DFT results

Crystal; Symmetry; Functional; Remark; Result
Au2Br2Cl2Hg; C2; MVS; -; hole mass (harmonic mean over directions) 1.561 m_e
CdMg2Se2Te4Zn3; C2; LDA; -; hole mass (harmonic mean over directions) 0.231 m_e
I4K2NaRb; P2/m; TM; -; hole mass (harmonic mean over directions) 0.994 m_e
Au2Ba5O8; I4/mmm; AM05; -; hole mass (harmonic mean over directions) 1.695 m_e
Br2CdCl2Li2; Cmmm; PBEsol+D3(BJ); doubtful; hole mass (harmonic mean over directions) 0.631 m_e
Ag2Br6Hf; P-31m; rVV10; doubtful; hole mass (harmonic mean over directions) 1.188 m_e
AsHInRb; P3m1; HSE; doubtful; hole mass (harmonic mean over directions) 0.206 m_e
B2Al2NAsP2; C2; r²SCAN; -; "hole mass (harmonic mean over directions) 0.336 m_e; highest zone-centre vibration of the computed cell 771.1 cm⁻¹; energy of mixing from B2Al2NP3 and B2Al2NAs3 in the C2 structure -18.40 meV/atom"
AlF6LiTl2; Fm-3m; GGA-PBEsol; doubtful; hole mass (harmonic mean over directions) 0.994 m_e
Au3Se4Ta; P-43m; LDA; -; hole mass (harmonic mean over directions) 0.447 m_e
MgZnSn2O6; Imm2; LDA; doubtful; hole mass (harmonic mean over directions) 1.351 m_e
Fr2NaTlF6; Fm-3m; LDA+SOC; -; "hole mass (harmonic mean over directions) 1.150 m_e; shear modulus (Hill average) 22.24 GPa; Young's modulus (Hill average) 57.56 GPa; elastic constant C11 77.16 GPa; elastic constant C12 31.22 GPa"
SSe5Zn6; P31m; r²SCAN; -; "hole mass (harmonic mean over directions) 0.361 m_e; energy of mixing from ZnS and ZnSe in the P63mc structure 3.382 meV/atom"
CoH6Sc; R-3m; WC; -; hole mass (harmonic mean over directions) 0.183 m_e
Ba2GeN4Si; I-4; AK13; -; hole mass (harmonic mean over directions) 1.163 m_e
InLiO2; I-42d; SCAN+rVV10; -; hole mass (harmonic mean over directions) 0.895 m_e